Computed values

Within LAK on r2SCAN geometries, an In atom (neighbours O at 2.12, 2.13, 2.13, 2.16 and 2.18 Å; nearest metal Zn at 3.13 Å; 4.85 Å from the defect) at an O vacancy (charge +1; the missing O was bonded to 3 In and 1 Zn; nearest metals Zn at 1.9 Å, In at 2.1 Å, In at 2.6 Å, In at 2.6 Å and In at 3.2 Å) in amorphous In-Ga-Zn oxide (In:Ga:Zn = 2:1:3) (remark: not checked against measurements; a learned potential made the glass; it may ionize in a larger cell; the isotropic part lacks core polarization; this form is never the stable one in HSE06) is found to have a ¹¹⁵In Fermi contact hyperfine coupling of 63.3 MHz, a principal hyperfine parameter A_ii of ¹¹⁵In (smallest in magnitude) of 60.7 MHz, a middle eigenvalue of the In-115 hyperfine matrix (ordered by magnitude) of 61.1 MHz and a principal value of A(¹¹⁵In) with the largest magnitude of 68.2 MHz.
Within r2SCAN-D4//ωB97X-D3(BJ), the product complex of the gas-phase reaction Hf(N(CH3)2)3Cp + SiH3NHSiH3 → Hf(N(SiH3)2)(N(CH3)2)2Cp + HN(CH3)2 (singlet; second reactant: a molecular model of an imide bridge; surface modeled: silicon nitride) (remark: not checked against measurements) is found to have a relative enthalpy at 298 K (vs. separated reactants) of -58.9 kJ/mol.
Within r2SCAN meta-GGA, an O atom (neighbours Ga at 1.81 Å (which has 4 O), In at 2.13 Å (6 O), In at 2.18 Å (4 O); 2.62 Å from the defect) at an O vacancy holding one H (charge +1; as H on metal; the missing O was bonded to 3 In and 1 Ga; nearest metals In at 2.1 Å, Ga at 2.2 Å, In at 2.3 Å, In at 2.7 Å and Zn at 3.0 Å) in a-In–Ga–Zn–O with cation ratio In:Ga:Zn = 4:1:1 (remark: such values missed their lab check; a learned potential made the glass) is found to have a ¹⁷O quadrupole coupling constant (C_Q) of 5.41 MHz and a η_Q of 0.30.
An ordered monolayer of C6H6O (R-OH → RO* + H*, R = phenyl, H* on a surface anion) on pristine α-Al2O3(0001) (Γ = 3.41 molecules nm⁻², 2/cell) was studied in optB88-vdW on rev-vdW-DF2 geometries (remark: this kind of calculation missed its lab check; such changes were mostly too negative), where its work function shift ΔΦ on coating (vacuum-level step, excluding band bending) equals 0.10 eV.
a 4-layer MoS2 nanosheet with AbA–BcB–AbA–BcB interlayer registry (sites labeled bottom to top, uppercase for anions, carriers induced equally by top and bottom gates, Fermi-Dirac occupations at 300 K, frozen geometry, potential in the vacuum above minus that below, each extrapolated to midway between the highest and lowest atoms) was studied in rev-vdW-DF2 (remark: the same calculation in r2SCAN+rVV10 missed its lab check), where its potential jump when doped with 3×10¹³ e⁻/cm² equals -32.4 mV.
the reaction Cu(hfac)(vtms)* → Cu(hfac)* + vtms* on Al-terminated θ-CuAl2(001) precovered with 15.9 Al per nm² (1.83 nm² cell, hfac: hexafluoroacetylacetonate, vtms: vinyltrimethylsilane, SiC5H12) was studied in harmonic transition-state theory on r2SCAN+rVV10//rev-vdW-DF2 (remark: the same calculation in rev-vdW-DF2 missed its lab check on clean surfaces' barriers; the surface itself rearranges; only an estimate, as no saddle converged; may be too fast, as any rise to the separated fragments isn't counted; further bonds break past the saddle), where its log10 of the reactive uptake coefficient per gas-surface collision at T = 300 °C equals 0.0.
Within HSE06 (relaxed in HSE06), a single N-for-O substitution in a low-density model of amorphous InGaZnO4 at 5.53 g/cm³ (oxygen position formerly bound to one gallium (1.88 Å) and three zinc atoms (1.96, 2.03, 2.12 Å)) (remark: a learned potential made the glass; not checked against measurements, and a related check on crystals missed; the RPA puts such levels lower in energy; one site in one model; includes a lasting rearrangement of the glass) is found to have a (-/+) thermodynamic transition level below the conduction band edge of 0.74 eV.
GeH2 adsorbed on the α-cristobalite SiO2 (101) surface (4.9 single silanols nm⁻²) (coverage 0.61 per nm², reacted: GeOH3 (with OH from the surface, on Si)) was studied in RPBE-D3//r2SCAN+rVV10 (remark: the same calculation in r2SCAN+rVV10 missed its lab check; other products may be lower), where its reactive adsorption energy relative to the gas-phase molecule (negative = exothermic) equals -0.75 eV.
Within ωB97X-D3(BJ), gaseous COI2⁻ (doublet, anion of: diiodooxocarbon) is found to have a zero-point vibrational energy of 0.185 eV.
Within RPBE//rev-vdW-DF2, the reaction SiClI* → SiI* + Cl* on Si-terminated tetragonal MoSi2(112) (remark: not checked against measurements; the surface itself rearranges) is found to have a reaction energy for separately adsorbed reactants and products of -0.45 eV.
A H interstitial complexed with a P-for-Si substitution in beta-Si3N4 (total magnetic moment 1 μB for q = -1 and 0 μB for q = -2) was studied in HSE06 hybrid DFT (remark: it has rearranged away from the named sites; one charge is never the lowest (negative U); such values missed their lab check), where its full width at half maximum of the emission band at 0 K for hole capture at charge -2 equals 0.64 eV.
the gas-phase dissociation MgHEt → MgEt + H was studied in PBE0-D3(BJ)//ωB97X-D3(BJ) (remark: not checked against measurements), where its dissociation energy at 0 K equals 2.72 eV.
Within ωB97X-D3(BJ), the gas-phase reaction MoOF4 + Si(NH2)(OSiH3)3 → Mo(NHSi(OSiH3)3)(OH)F4 (second reactant: a molecular model of an amino group on oxide; surface modeled: silicon oxynitride) is found to have a S(TS) − S(separated reactants) at 298 K and 1 bar on the singlet spin surface of -207.4 J/(mol K) and a zero-point vibrational energy contribution to the enthalpy of activation from separated reactants along the singlet path of -3.1 kJ/mol.
Within r2SCAN meta-GGA, a Si dangling bond (backed by three C) with P in place of the Si near the interface of SiO2 on the polar faces of 4H-SiC (model 3) (depth 0.7 Å in the 4H-SiC, SiO2 on Si-face (0001), interface 1) (remark: one site in one model; one charge is only metastable; the same calculation in HSE06 missed its lab check) is found to have a thermodynamic charge-state transition energy (+2/+1) measured from the valence band top of 4H-SiC of -0.44 eV.
Within r2SCAN on r2SCAN+rVV10 geometries, a surface Ge atom (bonded to H and 3 Ge; 0.4 Å below the adsorbate-free surface's top heavy atom) beside reacted HCl (split into Cl (on Ge) and H (on Ge)) on bare Ge(100), with buckled dimers (p(2×2)) (coverage 0.78 per nm²) (remark: other products may be lower) is found to have a Bader charge on Ge in the ground state of 0.32 e and a Bader charge on core-ionised Ge, counting the hole's positive charge of 0.02 e.
Within HSE06 hybrid DFT, the Zn vacancy complexed with a Si-for-Zn substitution in ZnO (charge +2, spin 1, about Cs symmetry, nucleus: O with 3 Zn at 1.88 to 1.92 Å, 3.44 Å from the atom with the most spin) is found to have a l = 1 component of the spin population in the atom's PAW sphere of 0.039 electrons.